When InPd₂Zr (No. 225) (structure from r2SCAN relaxation) is calculated with RPA (remark: from hcp Zr and fcc In), the formation energy is -0.77 eV per atom.